Calculated properties

Compound; Symmetry; System; Method; Remark; Result
Ti5Nb3C2N6; Pm; neutral C vacancy (next to 4 Nb and 2 Ti), 32-atom cell; PBEsol; -; density of states within about 0.4 eV of the Fermi level 0.402 states/eV per atom
tetragonal MgHf₃Pd₄; P4/mmm; -; optB86b-vdW; -; density of states within about 0.4 eV of the Fermi level 0.829 states/eV per atom
Y2Sc2BBr5; C2/m; neutral Y-on-Sc antisite, 30-atom cell; PBEsol; -; density of states within about 0.4 eV of the Fermi level 0.392 states/eV per atom
orthorhombic TaW₃S₄Se₄; Pmm2; point defect Se_{S}⁰ (next to 1 Ta and 2 W), simulation box of 24 atoms; revTPSS; -; density of states within about 0.4 eV of the Fermi level 0.274 states/eV per atom
tetragonal Sc₄RuIr₃; I4/mmm; point defect Nb_{Sc}, 1 of 16 replaced; N12; -; density of states within about 0.4 eV of the Fermi level 0.285 states/eV per atom
Zr2Si2TeSe; P4mm; -; TM; -; density of states within about 0.4 eV of the Fermi level 0.195 states/eV per atom
orthorhombic Ca₂Hf₃ZrIr₄; C222; -; WC; -; density of states within about 0.4 eV of the Fermi level 0.623 states/eV per atom
rhombohedral Ba₂Pd₆SiAs; R3̄m; -; SCAN+rVV10; -; density of states within about 0.4 eV of the Fermi level 0.338 states/eV per atom
Sc3ZrN4; Cmmm; -; HSE06; -; density of states within about 0.4 eV of the Fermi level 0.133 states/eV per atom
In3SbSe2; I4/mmm; neutral Se interstitial, 30-atom cell; HSE06; -; density of states within about 0.4 eV of the Fermi level 0.268 states/eV per atom
cubic HfB₁₂; Fm3̄m; -; r²SCAN; -; density of states within about 0.4 eV of the Fermi level 0.093 states/eV per atom
orthorhombic BaZnGa; Pnma; point defect V_{Zn}⁰, simulation box of 24 atoms; r²SCAN; -; density of states within about 0.4 eV of the Fermi level 0.601 states/eV per atom
tetragonal InGaAsSb; P4mm; point defect Ge_{As}, 1 of 8 replaced; PBEsol; -; density of states within about 0.4 eV of the Fermi level 0.413 states/eV per atom
triclinic In₄Ga₂P₃Sb₃; P1; point defect V_{In}⁰ (site 1 of 4), simulation box of 36 atoms; SOGGA; -; density of states within about 0.4 eV of the Fermi level 0.251 states/eV per atom
Sc4AgCu2Zn; R-3m; Cd substituting for Cu, 1 in 8; HSE06; -; density of states within about 0.4 eV of the Fermi level 0.577 states/eV per atom
Rh2PdSn; I4/mmm; -; LDA; -; density of states within about 0.4 eV of the Fermi level 1.124 states/eV per atom
orthorhombic NbMo₂Si₆; C222; point defect Hf_{Mo}, 1 of 8 replaced; optB88-vdW; doubtful: the average over energy may be far from the value at the Fermi level itself, and can even change the other way; density of states within about 0.4 eV of the Fermi level 0.283 states/eV per atom
tetragonal In₉GaSn₂; P4/mmm; point defect Ga_{In}⁰ (site 3 of 4), simulation box of 24 atoms; PBEsol; -; density of states within about 0.4 eV of the Fermi level 0.485 states/eV per atom
orthorhombic Ta₇Nb₅; Cmmm; -; HSEsol; -; density of states within about 0.4 eV of the Fermi level 1.141 states/eV per atom
orthorhombic CuPSe; Pnma; point defect Ni_{Cu}, 1 of 8 replaced; r²SCAN; -; density of states within about 0.4 eV of the Fermi level 0.268 states/eV per atom
rhombohedral Ti₂AlC; R3m; point defect Al_{Ti}⁰ (site 1 of 2), simulation box of 64 atoms; HSE06; -; density of states within about 0.4 eV of the Fermi level 0.288 states/eV per atom
TaNbMoP3; Amm2; Zr substituting for Nb, 1 in 5; HSE12s; -; density of states within about 0.4 eV of the Fermi level 0.220 states/eV per atom
orthorhombic Ta₆W₅Ru; Immm; -; HSE06; -; density of states within about 0.4 eV of the Fermi level 0.480 states/eV per atom
cubic Rh₇Co; Fm3̄m; point defect Ir_{Rh} (next to 12 Rh), 1 of 28 replaced; HSE12s; not the ground state; "density of states within about 0.4 eV of the Fermi level 0.693 states/eV per atom; spin polarisation near the Fermi level -0.75 %; net spin moment of the cell 13.61 μB; largest spin moment on one atom 2.667 μB"
LuWO4; C2/c; -; r²SCAN; -; density of states within about 0.4 eV of the Fermi level 0.443 states/eV per atom
trigonal HgSbAs; P3m1; -; TASK; doubtful; density of states within about 0.4 eV of the Fermi level 0.250 states/eV per atom
trigonal TaWN; P31m; point defect V_{N}⁰ (site 2 of 2), simulation box of 27 atoms; PBEsol; -; density of states within about 0.4 eV of the Fermi level 0.531 states/eV per atom
IrB; P-6m2; -; HSE12; -; density of states within about 0.4 eV of the Fermi level 0.229 states/eV per atom
orthorhombic La₃YSb₄; Cmmm; point defect V_{La}⁰ (site 1 of 2), simulation box of 32 atoms; LDA; -; density of states within about 0.4 eV of the Fermi level 0.441 states/eV per atom
cubic MoNi₅; F4̄3m; point defect Re_{Mo}, 1 of 4 replaced; PBEsol+SOC; -; density of states within about 0.4 eV of the Fermi level 1.074 states/eV per atom
tetragonal SrCa₂Pd₂; P4/mbm; -; HSE06; -; density of states within about 0.4 eV of the Fermi level 0.378 states/eV per atom
HfTiNi2Si8; P1; neutral Si vacancy (site 1 of 8), 36-atom cell; HSE06; doubtful: a label or description may not fit the structure that was computed; density of states within about 0.4 eV of the Fermi level 0.280 states/eV per atom